Calculated properties

- ordered Mg0.2Cd0.8S0.6Te0.4 in I-4m2: PET-OMat-S (machine-learned potential) elastic constant C44 20.40 GPa, Poisson's ratio (Hill average) 0.344, longitudinal speed of sound in a polycrystal 3.737 km/s, transverse speed of sound in a polycrystal 1.824 km/s, elastic Debye temperature 197.3 K
- MgCd2STe2 in P3m1: PET-MAD-S 1.6 (machine-learned potential) elastic constant C44 13.29 GPa, Poisson's ratio (Hill average) 0.338, longitudinal speed of sound in a polycrystal 3.600 km/s, transverse speed of sound in a polycrystal 1.782 km/s, elastic Debye temperature 189.8 K
- Ag5Cu3 in P4/mmm: EAM (force field) elastic constant C44 56.53 GPa, Poisson's ratio (Hill average) 0.362, longitudinal speed of sound in a polycrystal 4.114 km/s, transverse speed of sound in a polycrystal 1.912 km/s, elastic Debye temperature 257.3 K
- ordered Cs0.75K0.25Au in Pm-3m: DFT (PBEsol) elastic constant C44 1.79 GPa, Poisson's ratio (Hill average) 0.321, longitudinal speed of sound in a polycrystal 1.668 km/s, transverse speed of sound in a polycrystal 0.857 km/s, elastic Debye temperature 81.34 K
- MgPd2Ga in P4/mmm: PET-OMat-S (machine-learned potential) elastic constant C44 58.33 GPa, Poisson's ratio (Hill average) 0.382, longitudinal speed of sound in a polycrystal 4.359 km/s, transverse speed of sound in a polycrystal 1.903 km/s, elastic Debye temperature 257.2 K
- Sc3Ru2Tl in P4/mmm: PET-OMAD-S (machine-learned potential) elastic constant C44 52.34 GPa, Poisson's ratio (Hill average) 0.291, longitudinal speed of sound in a polycrystal 4.515 km/s, transverse speed of sound in a polycrystal 2.453 km/s, elastic Debye temperature 311.0 K
- NaLiSe in F-43m: DFT (PBEsol) elastic constant C44 10.57 GPa, Poisson's ratio (Hill average) 0.305, longitudinal speed of sound in a polycrystal 4.154 km/s, transverse speed of sound in a polycrystal 2.201 km/s, elastic Debye temperature 261.5 K
- cesium niobate (CsNbO3) in P4mm: MACE-MPA-0 (machine-learned potential) elastic constant C44 21.60 GPa, Poisson's ratio (Hill average) 0.346, longitudinal speed of sound in a polycrystal 4.202 km/s, transverse speed of sound in a polycrystal 2.041 km/s, elastic Debye temperature 254.7 K